First-principles data

* Ag2HfP2 (silver hafnium phosphide) (space group P-3m1): hybrid DFT (HSE06) (remark: doubtful) theoretical electronic band gap 0.30 eV
* intermetallic ZnTiTa (space group P4/nmm): hybrid DFT (HSE06) theoretical electronic band gap 0.00 eV